## Al3NO3 (R-3m), +1% uniaxial strain along [0001]
DFT-PBEsol results
total (electronic + ionic) dielectric constant: 10.6